Calculated properties

compound	space group	case	method	result
ThNi2	Cmmm	NSP calculation	r2SCAN	theoretical density 10.68 g cm⁻³; E_coh 5.45 eV per atom; total density of states (TDOS) at EF 1.036 per eV per atom
Y6ZrN6F2	R-3m	-	r2SCAN	theoretical density 5.88 g cm⁻³; energy above the lowest-energy combination of other phases 25 meV per atom; E_coh 6.41 eV per atom; total density of states (TDOS) at EF 0.18 per eV per atom
GdYBi16As6Te18	P1	-	r2SCAN+rVV10	theoretical density 7.53 g cm⁻³; E_coh 2.97 eV per atom
Co2VIn	Fm-3m	-	r2SCAN	theoretical density 8.85 g cm⁻³; energy above the lowest-energy combination of other phases 72 meV per atom; E_coh 4.14 eV per atom; total density of states (TDOS) at EF 0.30 per eV per atom
Cs3RbLi3Te3	P4/nmm	-	PBEsol	theoretical density 3.78 g cm⁻³; energy above the lowest-energy combination of other phases 31 meV per atom; total density of states (TDOS) at EF 0.13 per eV per atom
CsBi6Hf15N12	P-31m	-	PBEsol	theoretical density 11.79 g cm⁻³; energy above the lowest-energy combination of other phases 43 meV per atom; total density of states (TDOS) at EF 0.31 per eV per atom
BiCuOS	P4/nmm	-	r2SCAN	theoretical density 8.29 g cm⁻³; energy above the lowest-energy combination of other phases -27 meV per atom; E_coh 3.76 eV per atom
La4Ti3O12	P-1	-	r2SCAN	theoretical density 5.93 g cm⁻³; E_coh 6.96 eV per atom
CaCo7F16	I422	-	r2SCAN+U	theoretical density 4.86 g cm⁻³; energy above the lowest-energy combination of other phases 48 meV per atom
NaLiS3	P-1	-	r2SCAN	theoretical density 1.95 g cm⁻³; energy above the lowest-energy combination of other phases 55 meV per atom; E_coh 3.12 eV per atom
Ge2Sb	R-3m	NSP calculation	optB86b-vdW	theoretical density 5.41 g cm⁻³; total density of states (TDOS) at EF 0.105 per eV per atom
NiPtSi2	Pmn21	-	r2SCAN	theoretical density 9.47 g cm⁻³; energy above the lowest-energy combination of other phases 21 meV per atom; E_coh 5.49 eV per atom; total density of states (TDOS) at EF 0.26 per eV per atom
Tl2Ta2O7	Imma	-	r2SCAN	theoretical density 9.76 g cm⁻³; energy above the lowest-energy combination of other phases 25 meV per atom; E_coh 5.92 eV per atom
NaAg2Te2	P-3m1	-	r2SCAN	theoretical density 5.97 g cm⁻³; energy above the lowest-energy combination of other phases 47 meV per atom; total density of states (TDOS) at EF 0.67 per eV per atom
HfRu8Si7	R-3m	-	r2SCAN	theoretical density 9.52 g cm⁻³; energy above the lowest-energy combination of other phases 28 meV per atom; E_coh 6.27 eV per atom; total density of states (TDOS) at EF 0.17 per eV per atom
K2Na4Sr12O15	P-3m1	-	r2SCAN+rVV10	theoretical density 4.37 g cm⁻³; energy above the lowest-energy combination of other phases 26 meV per atom; E_coh 4.74 eV per atom